When Na2CdGe2Se6 in Cc (ion: Ag, by: interstitial, directions: 1) is calculated with a learned potential (on structures that it relaxed and DFT didn't), the migration barrier for interstitial Ag along the easiest path, by a learned potential is 0.48 eV.